In3BiSe in P21/m, (010) surface, 8.9 Å film by HSE06 (remark: doubtful: it includes the strain energy of another functional's geometry) -> specific surface energy 0.23 J/m2
monoclinic La2 Ni3 Si2 in C2/m, (001) slab, 5.9 Å film by HSE06 (remark: doubtful: it includes the strain energy of another functional's geometry) -> specific surface energy 1.33 J/m2
Y2CuAl3 in Cm, (010) surface, 6.6 Å film by PBEsol -> specific surface energy 1.46 J/m2
monoclinic B2 Ni1 Rh3 in C2/m, (100) slab, 10.9 Å film by PBEsol -> specific surface energy 2.51 J/m2
Ba2AgSbO6 in I4/m, (100) surface, 11.2 Å film by HSE06 -> specific surface energy 0.93 J/m2
tetragonal Al4 Co2 Cu1 Ru1 in I4/mmm, (100) slab, 9.8 Å film by r2SCAN+rVV10 -> specific surface energy 2.33 J/m2
trigonal Au2 Sr1 Y1 Zn2 in P-3m1, (11-20) slab, 6.8 Å film by HSE06 (remark: doubtful: it includes the strain energy of another functional's geometry) -> specific surface energy 1.02 J/m2
orthorhombic Ca1 H4 Pt1 in Immm, (110) slab, 12.0 Å film by HSE06 -> specific surface energy 0.30 J/m2
orthorhombic Hf3 Ni2 Ta1 in Fmm2, (110) slab, 4.4 Å film by PBEsol -> specific surface energy 2.22 J/m2
tetragonal F1 Mn1 O3 Sr2 in P4/nmm, (100) slab, 9.5 Å film by MACE-MPA-0 (machine-learned potential) (remark: not the ground state) -> specific surface energy 0.77 J/m2
Pd2Ni6N in Fm-3m, (111) surface, 4.2 Å film by HSE06 (remark: doubtful: it includes the strain energy of another functional's geometry) -> specific surface energy 1.73 J/m2
Zr3In2Al in P4/mmm, (110) surface, 8.7 Å film by HSE06 (remark: doubtful: it includes the strain energy of another functional's geometry) -> specific surface energy 1.48 J/m2